{"compound": "reaction acac* → CH3C(CH)O* + CH3CO* on Al/Ru-terminated RuAl(110)", "system": "acac: acetylacetonate", "method": "optB88-vdW//rev-vdW-DF2", "remark": "the same calculation in rev-vdW-DF2 missed its lab check", "activation barrier from the adsorbed reactant [eV]": 0.77}
{"compound": "reaction AlH(N(CH3)2)2* → Al(N(CH3)2)2* + H* on Al/Cu-terminated θ-CuAl2(101)", "method": "rev-vdW-DF2", "remark": "this method missed its lab check", "activation barrier from the adsorbed reactant [eV]": 0.61, "energy of the transition state relative to the gas-phase reactant [eV]": -1.73}
{"compound": "reaction Ti(cyclo[CCHCHCHCHCH])* → Ti* + cyclo[CCHCHCHCHCH]* on Si/Ti-terminated C54-TiSi2(131) (axes a < b < c)", "method": "RPBE//rev-vdW-DF2", "activation barrier from the adsorbed reactant [eV]": 1.79}
{"compound": "reaction Al(EtCp)I* → Al(EtCp)* + I* on Al-terminated Ni2Al3(10-11)", "method": "rev-vdW-DF2", "remark": "this method missed its lab check", "activation barrier from the adsorbed reactant [eV]": 0.06}
{"compound": "splitting of surface-bound WOF4 into adsorbed WOF3 and one fluorine adatom on the silicon-terminated (112) face of tetragonal WSi2 precovered with 12.1 oxygen atoms per square nanometer", "system": "cell cross-section 1.24 nm^2", "method": "optB88-vdW//rev-vdW-DF2", "remark": "the same calculation in rev-vdW-DF2 missed its lab check on clean surfaces' barriers; the surface itself rearranges; an adsorbed state may be short-lived; it may split as it lands; the barrier may be too high, as the path starts above the reactants' lowest state; the layer rearranges into a higher form than its reference, and a lower one may exist; may include a further rebuilding of the surface; DFT didn't follow the whole path; an earlier saddle may be higher", "activation barrier from the adsorbed reactant [eV]": 1.12}
{"compound": "CH3N(C)CH2CNCH(ads) → CH3N(C)CH2CNC(ads) + H(ads) on the Co(0001) surface", "method": "optB88-vdW//rev-vdW-DF2", "remark": "the same calculation in rev-vdW-DF2 missed its lab check", "activation barrier from the adsorbed reactant [eV]": 0.29}
{"compound": "Ta(CH3O)5* → Ta(CH3O)4* + CH3O* on the N-terminated ε-TaN(10-11) surface", "method": "r2SCAN+rVV10//rev-vdW-DF2", "remark": "the same calculation in rev-vdW-DF2 missed its lab check", "activation barrier from the adsorbed reactant [eV]": 0.47, "energy of the transition state relative to the gas-phase reactant [eV]": -4.70}
{"compound": "the reaction Si2H6* → 2 SiH3* on Si-terminated PtSi(011) (axes b < a < c) precovered with 3.8 CH2CHCH2 per nm²", "system": "1.58 nm² cell", "method": "optB88-vdW//rev-vdW-DF2", "remark": "the same calculation in rev-vdW-DF2 missed its lab check on clean surfaces' barriers; the barrier may be too high, as the path starts above the reactants' lowest state", "activation barrier from the adsorbed reactant [eV]": 1.21, "reverse activation barrier from the separately adsorbed products [eV]": 2.19, "energy of the transition state relative to the gas-phase reactant [eV]": 0.68, "energy of the transition state less that on the clean surface, both relative to the gas [eV]": 0.48}
{"compound": "elementary step Rh(acac)(CO)2* → Rh(CH3C(O)CHC(CH2)O)(CO)2* + H* on CO-precovered Rh(111) (7.6 CO/nm²)", "system": "1.57 nm² cell, acac: acetylacetonate", "method": "r2SCAN+rVV10//rev-vdW-DF2", "remark": "the same calculation in rev-vdW-DF2 missed its lab check on clean surfaces' barriers; the barrier may be far too high, as the path may not begin at the reactant's lowest pose; the slab's lower magnetic state isn't used", "activation barrier from the adsorbed reactant [eV]": 0.63, "energy of the transition state relative to the gas-phase reactant [eV]": -2.34, "energy of the transition state less that on the clean surface, both relative to the gas [eV]": 1.28}
{"compound": "decomposition of HCOOH* to CHOH* + O* over Ru(10-15) in the presence of coadsorbed cyclopentadienyl (Cp) at 1.8 nm⁻²", "system": "cell cross-section 1.69 nm^2", "method": "rev-vdW-DF2", "remark": "this method missed its lab check on clean surfaces' barriers", "activation barrier from the adsorbed reactant [eV]": 0.75, "reverse activation barrier from the separately adsorbed products [eV]": 1.65}
{"compound": "dissociation of adsorbed SiHF2 into adsorbed SiF2 and H on Mo/Si-terminated tetragonal MoSi2(110)", "method": "RPBE//rev-vdW-DF2", "remark": "the saddle has no imaginary mode on a rigid slab; the saddle is mainly another motion than the bond's breaking", "activation barrier from the adsorbed reactant [eV]": 0.23}
{"compound": "reaction HfCp2Cl* → HfCp2* + Cl* on Si-terminated HfSi(210) (axes b < c < a)", "method": "RPBE//rev-vdW-DF2", "remark": "the top lies below the separated reactants or products", "activation barrier from the adsorbed reactant [eV]": 0.35}
{"compound": "elementary step HCOOH* → COOH* + H* on (CH3)3CN-covered Mo(321) with 3.0 preadsorbed (CH3)3CN per nm²", "system": "cell cross-section 1.67 nm^2", "method": "r2SCAN+rVV10//rev-vdW-DF2", "remark": "the same calculation in rev-vdW-DF2 missed its lab check on clean surfaces' barriers; the layer rearranges into a lower form than its reference; the layer has a lower arrangement that the search missed; counts from the reactant's rearranged layer; the search may have missed a lower arrangement of the layer", "activation barrier from the adsorbed reactant [eV]": 0.10, "reverse activation barrier from the separately adsorbed products [eV]": 0.91}
{"compound": "loss of the acetylacetonate ligand from Al(acac)(CH3)* giving Al(CH3)* + acac* on Pt(111)", "system": "acac: acetylacetonate", "method": "rev-vdW-DF2", "remark": "this method missed its lab check; DFT didn't follow the whole path", "activation barrier from the adsorbed reactant [eV]": 1.47}
{"compound": "reaction Ir(cod)(Cp)* → Ir(cyclo[CCHCHCHCH])(cod)* + H* on Ir(111) precovered with 7.4 O per nm²", "system": "1.61 nm² cell, cod: 1,5-cyclooctadiene", "method": "r2SCAN+rVV10//rev-vdW-DF2", "remark": "the same calculation in rev-vdW-DF2 missed its lab check on clean surfaces' barriers; the barrier may be too high, as the path starts above the reactants' lowest state", "activation barrier from the adsorbed reactant [eV]": 0.80, "energy of the transition state less that on the clean surface, both relative to the gas [eV]": 0.52}
{"compound": "reaction Al(iPr-amd)Cl* → Al(iPr-amd)* + Cl* on Al/Cu-terminated η2-CuAl(001) (axes b < c < a)", "system": "iPr-amd: N,N'-diisopropylacetamidinate", "method": "RPBE//rev-vdW-DF2", "activation barrier from the adsorbed reactant [eV]": 0.58}
{"compound": "*SiF2CH3 decomposition to *CH3 + *SiF2 over the Si-terminated (021) facet of ZrSi2 (lattice constants c < a < b)", "method": "optB88-vdW//rev-vdW-DF2", "remark": "the same calculation in rev-vdW-DF2 missed its lab check", "activation barrier from the adsorbed reactant [eV]": 1.68}
{"compound": "the reaction CHNH2* → NH2* + CH* on Si-terminated Mo5Si3(110)", "method": "rev-vdW-DF2", "remark": "this method missed its lab check", "activation barrier from the adsorbed reactant [eV]": 0.78}
{"compound": "CH3CHCH3* → CH3CHCH2* + H* on Si/Ti-terminated Ti5Si3(0001)", "method": "optB88-vdW//rev-vdW-DF2", "remark": "the same calculation in rev-vdW-DF2 missed its lab check; the program warned about an electronic state; the barrier may be too low, as DFT didn't follow the whole path", "activation barrier from the adsorbed reactant [eV]": 0.86}
{"compound": "the reaction Al(N(CH3)2)3* → Al(N(CH3)2)2* + N(CH3)2* on Al/Ni-terminated NiAl(110) precovered with 8.5 CO per nm²", "system": "1.64 nm² cell", "method": "RPBE//rev-vdW-DF2", "remark": "the surface itself rearranges; the reactant is unbound in this method, so this means little", "activation barrier from the adsorbed reactant [eV]": 2.28}
{"compound": "NbBr5* dissociation into NbBr4* and Br* on Si-terminated NbSi2(10-12) with 9.8 preadsorbed H atoms per nm²", "system": "cell cross-section 1.53 nm^2", "method": "rev-vdW-DF2", "remark": "this method missed its lab check on clean surfaces' barriers; the surface itself rearranges; the layer rearranges into a higher form than its reference, and a lower one may exist; it may split as it lands", "activation barrier from the adsorbed reactant [eV]": 0.12}
{"compound": "reaction NiCp(NO)* → Ni(Cp)* + NO* on Ni/Si-terminated NiSi(111) precovered with 7.8 Ni per nm²", "system": "cell cross-section 1.16 nm^2", "method": "rev-vdW-DF2", "remark": "this method missed its lab check on clean surfaces' barriers", "activation barrier from the adsorbed reactant [eV]": 0.44, "energy of the transition state relative to the gas-phase reactant [eV]": -2.82}
{"compound": "SiClI* → SiI* + Cl* on Co/Si-terminated CoSi2(110)", "method": "RPBE//rev-vdW-DF2", "remark": "the barrier may be too low, as DFT didn't follow the whole path", "activation barrier from the adsorbed reactant [eV]": 0.49}
{"compound": "ScI3* → ScI2* + I* on Sc-precovered Al/Sc-terminated Al3Sc(111) (10.3 Sc/nm²)", "system": "cell cross-section 1.16 nm^2", "method": "rev-vdW-DF2", "remark": "this method missed its lab check on clean surfaces' barriers; an adsorbed state may be short-lived; it may split as it lands; the saddle has no imaginary mode on a rigid slab", "activation barrier from the adsorbed reactant [eV]": 0.15}